First-principles data

reaction of adsorbed N2H4 with adsorbed F to give adsorbed NH2NH and adsorbed HF on Mo(110) pre-covered with 10.7 F atoms per nm², 1.12 nm² cell
functional: optB88-vdW//rev-vdW-DF2
remark: not checked against measurements; the layer rearranges into a higher form than its reference, and a lower one may exist; an adsorbed state may be short-lived; the layer has a lower arrangement that the search missed
reaction energy for separately adsorbed reactants and products: 0.55 eV